Simulation summary

r2SCAN meta-GGA run on Ni2Al3 intermetallic [P-3m1], freestanding (10-10) thin film (t = 2.84 nm), 25 atomic planes, both outermost planes Al, [1-210] transport at 300 K, from projections onto atom-centered spheres finished: share of the ballistic conductance carried by surface states (over 75% of their weight within 5 Å of the surface) = 0.0 %
rev-vdW-DF2 run on the reaction Si3H8* → SiH3SiHSiH3* + H* on Co/Si-terminated CoSi(100) precovered with 3.4 CH2CHCH2 per nm², 1.17 nm² cell (remark: this method missed its lab check on clean surfaces' barriers; the layer rearranges into a higher form than its reference, and a lower one may exist) finished: reverse activation barrier from the separately adsorbed products = 0.28 eV, energy of the transition state relative to the gas-phase reactant = -1.23 eV
ωB97M-V/SMD//B3LYP-D4 run on HO2⁻-mediated cleavage of the Si-N bond of the silicon nitride cluster model Si(NHSiH3)(OH)2-NHSiH3 in water, the O-O bond of HO2⁻ staying intact, 3 added explicit waters, c(etchant) = 1 mol/L, along the associative path (remark: this method missed its lab check) finished: Gibbs energy of the reactant complex relative to the separated reactants (25 °C) = -7.4 kJ/mol, Gibbs energy of the first transition state relative to the separated reactants (Si-O forms, 25 °C) = 29.3 kJ/mol, Gibbs energy of the first intermediate relative to the separated reactants (adduct, 25 °C) = 11.6 kJ/mol, Gibbs energy of the second transition state relative to the separated reactants (H transfer, 25 °C) = 53.1 kJ/mol, Gibbs energy of the second intermediate relative to the separated reactants (adduct, 25 °C) = 25.1 kJ/mol, Gibbs energy of the third transition state relative to the separated reactants (Si-N breaks, 25 °C) = 26.8 kJ/mol
r²SCAN+rVV10 run on cation-codoped polar orthorhombic HfO2 containing Y (12.5% of cation sites) and Mo (6.25% of cation sites), unstressed, disorder represented by a single Hf26Y4Mo2O64 quasirandom cell finished: density = 9.528 g/cm³, effective polar phonon frequency = 296 cm-1
HSE06 hybrid DFT run on β-Ga2O3 [C2/m], Be on Ga's site next to C on O's site, charge 0, spin 1/2, on the Ga site with 4 O at a mean 1.84 Å and the O site with 3 Ga at a mean 1.87 Å, about C1 symmetry, nucleus: Ga with 3 O at 1.83 to 1.89 Å and 1 C at 1.96 Å, 1.96 Å from the atom with the most spin (remark: this charge is never the stable one; the isotropic part lacks core polarization) finished: isotropic ⁶⁹Ga hyperfine coupling a = -43.2 MHz, axial ⁶⁹Ga hyperfine coupling b (A∥ = a + 2b) = 10.9 MHz
r2SCAN meta-GGA run on anatase TiO2 (I41/amd) with a 3.12% Si fraction on the Ti sublattice (9.1×10²⁰ cm⁻³), without spin-orbit coupling, periodic arrangement of neutral dopant atoms, undoped bulk r2SCAN cell dimensions (remark: not checked against measurements) finished: dopant scattering potential for electrons (rms matrix element times cell volume, between states 0.66 Å⁻¹ apart and 0.12 eV from the band edge) = 38 eV Å³
r2SCAN meta-GGA run on cation-codoped polar orthorhombic ZrO2 containing Mg (3.12% of cation sites) and Ta (6.25% of cation sites), zero stress, one Zr29Ta2MgO64 SQS supercell, coherent switching path through the t-phase (remark: not checked against measurements) finished: switching barrier = 37.4 meV per formula unit, energy of the reversed state relative to the start, with the dopants left in place = -0.9 meV per formula unit, spontaneous polarization (half the charge switched along c) = 51.2 μC/cm²
r2SCAN meta-GGA run on an extra Ir atom in amorphous Y2Si2O7, charge +1, mean over cells' lowest sites (remark: a learned potential made the glass) finished: Bader charge of Ir = 0.45 e, net spin moment = 0.0 μB
r²SCAN+rVV10//rev-vdW-DF2 run on SiHI2 at Ni-terminated Ni2Si(100) (δ phase, b < a < c axis convention) precovered by 5.7 CO per nm², 1.05 nm² surface supercell (remark: the same calculation in rev-vdW-DF2 missed its lab check on clean surfaces; the layer rearranges into a higher form than its reference, and a lower one may exist; an adsorbed state may be short-lived) finished: change in adsorption energy from the clean surface (positive if weaker) = 0.95 eV
RPBE+D4 run on S at the coincidence interface of Mo(110) with two sheets of graphene, one solute atom per 1.12 nm², matched at 16:22 surface cells, rotated by 6.2°, graphene strained by -0.1% and -2.6% (remark: the same calculation in r2SCAN missed its lab check; an idealized interface, with no sites tried inside the graphene; its dispersion energy is unsure; its electronic state is unsure) finished: Rice-Wang change in the work of separation per solute atom (negative if embrittling) (solute on the Mo fracture surface) = -1.53 eV
RPBE on r²SCAN geometries run on Rh [Fm-3m], Y diffusion by exchange with a vacancy, occupying the Rh lattice site, associated with a missing Rh atom (remark: the same calculation in r2SCAN missed its lab check on differences between solutes) finished: activation energy of diffusion with equilibrium vacancies = 2.91 eV, activation energy of diffusion at a fixed vacancy concentration = 1.15 eV
r2SCAN meta-GGA run on amorphous Ga-Zn-O with Ga:Zn = 1:5, O atom (bonded to 1 Ga and 3 Zn; 2.89 Å from the defect) at interstitial H (charge -1; as H on metal; nearest metals Zn at 1.6 Å, Zn at 1.7 Å, Zn at 2.5 Å, Zn at 3.0 Å and Ga at 3.0 Å) (remark: such values missed their lab check; a learned potential made the glass; usually not the lowest form at this charge; includes a lasting rearrangement of the glass) finished: quadrupole coupling C_Q of ¹⁷O = 3.76 MHz, field-gradient asymmetry η = 0.23
RPBE on PBEsol geometries run on Nb [Im-3m], substitutional Sc on the Nb site at the 1/2⟨111⟩ edge dislocation, Burgers vector b = 1/2⟨111⟩, ξ = ⟨112⟩, glide on (110), linear defect density of 1 per 8.0 Å (remark: the same calculation in r2SCAN missed its lab check in other metals) finished: binding energy to the dislocation (positive if they attract) = 0.62 eV
r²SCAN-D4/SMD//B3LYP-D4 run on aqueous cleavage of the Si-O bond of Si(C(CH3)3)(CH3)2-OSiH3 (a cluster model of a silylated oxide or low-k film) by HF, 3 extra explicit H2O, [etchant] = 1 M, direct route, no adduct (remark: this method missed its lab check) finished: Gibbs energy of the reactant complex relative to the separated reactants (25 °C) = 22.7 kJ/mol, Gibbs energy of the transition state relative to the separated reactants (Si-F forms, Si-O breaks and 4 H transfers, 25 °C) = 112.4 kJ/mol, Gibbs energy of the product complex relative to the separated reactants (25 °C) = 11.0 kJ/mol
HSE06 hybrid DFT run on m-HfO2, N_O-v_O associate, O sites: CN = 4 to Hf, d_avg = 2.20 Å, and CN = 4 to Hf, d_avg = 2.20 Å, M = 1 μB (q = 0), 0 μB (q = -1), metastable at q = 0 finished: transition level above valence band (0/-1) = 3.98 eV, transition level below conduction band (0/-1) = 1.74 eV
r2SCAN meta-GGA run on bixbyite In2O3 [Ia-3], Hf on In's site next to Mg on In's site, charge 0, on the In site with 6 O at 2.13 to 2.23 Å and the In site with 6 O at 2.18 Å finished: Bader charge of O (one atom 3.6 Å from the defect's centre) = -1.32 e, Bader charge of In (one atom 4.3 Å from the defect's centre) = 1.92 e, Bader charge of In (one atom 4.4 Å from the defect's centre) = 1.92 e, Bader charge of In (one atom 4.9 Å from the defect's centre) = 1.92 e